Computed values

InGaZnO4 with an amorphous structure, O atom (neighbours Zn at 2.00 Å (which has 4 O), In at 2.15 Å (6 O), In at 2.16 Å (6 O), In at 2.20 Å (6 O)), defect-free, melt-quenched sample 2, broadened by 1 eV, energy scale aligned to the experimental peak of ZnO by LAK with a full core hole on r2SCAN geometries (remark: not checked against measurements; a learned potential made the glass) -> σ_peak (O K-edge absorption, 1st of 3 peaks) 0.93 Mb, σ_peak (O K-edge, 2nd of 3 peaks) 0.78 Mb, photoabsorption cross-section σ at the 3rd of 3 O K-edge peaks 0.77 Mb